Calculated properties

formula & case & theory & remark & electron work function [eV] \\
\hline
Pt2YMg & (110)-oriented film, ca. 7 Å thick & HSE03+SOC & doubtful & 3.82 \\